Simulation summary

| Formula | Space group | Theory | Remark | Result |
|---|---|---|---|---|
| MnCuGa | P6₃/mmc | r2SCAN meta-GGA | - | elongation of the Wulff shape 1; flatness of the crystal's equilibrium form 1.237; fraction of the Wulff shape covered by the predominant {hkl} family 64 %; area-weighted mean surface energy from the Wulff construction 1.39 J m⁻²; 5 nm particle formation energy -0.037 eV atom⁻¹; Wulff shape sphericity Ψ 0.93 |
| RbMgPO4 | Pnma | r2SCAN meta-GGA | - | elongation of the Wulff shape 1.09; flatness of the crystal's equilibrium form 1.36; fraction of the Wulff shape covered by the predominant {hkl} family 45 %; area-weighted mean surface energy from the Wulff construction 0.59 J m⁻²; 5 nm particle formation energy -2.626 eV atom⁻¹; Wulff shape sphericity Ψ 0.917 |
| Hf₃V₂Ge₃ | P6₃/mcm | r2SCAN meta-GGA | - | elongation of the Wulff shape 1.01; flatness of the crystal's equilibrium form 1; fraction of the Wulff shape covered by the predominant {hkl} family 45.4 %; area-weighted mean surface energy from the Wulff construction 1.97 J m⁻²; 5 nm particle formation energy -0.432 eV atom⁻¹; Wulff shape sphericity Ψ 0.95 |
| C15 NbCo₂ | - | r2SCAN meta-GGA | - | elongation of the Wulff shape 1; flatness of the crystal's equilibrium form 1; area-weighted mean surface energy from the Wulff construction 2.74 J m⁻²; 5 nm particle formation energy 0.202 eV atom⁻¹; Wulff shape sphericity Ψ 0.98 |
| CuRh₂Se₄ | Fd-3m | r²SCAN+rVV10 | - | elongation of the Wulff shape 1; flatness of the crystal's equilibrium form 1; area-weighted mean surface energy from the Wulff construction 0.985 J m⁻²; 5 nm particle formation energy -0.330 eV atom⁻¹; Wulff shape sphericity Ψ 0.97 |
| 3R-Gd₂Co₇ | - | r2SCAN meta-GGA | - | elongation of the Wulff shape 1; flatness of the crystal's equilibrium form 1.06; fraction of the Wulff shape covered by the predominant {hkl} family 26 %; area-weighted mean surface energy from the Wulff construction 1.687 J m⁻²; 5 nm particle formation energy 0.117 eV atom⁻¹; Wulff shape sphericity Ψ 0.95 |
| ZrTe | P-6m2 | r2SCAN meta-GGA | with most of the surface rearranged | elongation of the Wulff shape 1.44; flatness of the crystal's equilibrium form 1; fraction of the Wulff shape covered by the predominant {hkl} family 69 %; area-weighted mean surface energy from the Wulff construction 1.01 J m⁻²; 5 nm particle formation energy -0.847 eV atom⁻¹; Wulff shape sphericity Ψ 0.95 |
| Bi2Ta6O19 | P63/mcm | r2SCAN meta-GGA | - | elongation of the Wulff shape 1.2; flatness of the crystal's equilibrium form 1; area-weighted mean surface energy from the Wulff construction 0.973 J m⁻²; 5 nm particle formation energy -2.547 eV atom⁻¹ |
| VCr₂Si₆ | C222 | r2SCAN meta-GGA | - | elongation of the Wulff shape 1.06; flatness of the crystal's equilibrium form 1.034; area-weighted mean surface energy from the Wulff construction 2.02 J m⁻²; 5 nm particle formation energy -0.119 eV atom⁻¹; Wulff shape sphericity Ψ 0.95 |
| Pb₂Te₃ | C2/c | r²SCAN+rVV10 | - | elongation of the Wulff shape 1.29; flatness of the crystal's equilibrium form 1.029; fraction of the Wulff shape covered by the predominant {hkl} family 35 %; area-weighted mean surface energy from the Wulff construction 0.35 J m⁻²; 5 nm particle formation energy -0.217 eV atom⁻¹; Wulff shape sphericity Ψ 0.93 |
| Ce2Co3Ge5 | Ibam | r2SCAN meta-GGA | - | elongation of the Wulff shape 1.13; flatness of the crystal's equilibrium form 1.028; fraction of the Wulff shape covered by the predominant {hkl} family 35 %; area-weighted mean surface energy from the Wulff construction 1.25 J m⁻²; 5 nm particle formation energy -0.373 eV atom⁻¹; Wulff shape sphericity Ψ 0.94 |
| Sc₈VN₆ | R-3 | r²SCAN+rVV10 | - | elongation of the Wulff shape 1; flatness of the crystal's equilibrium form 1.234; area-weighted mean surface energy from the Wulff construction 1.56 J m⁻²; 5 nm particle formation energy -1.513 eV atom⁻¹ |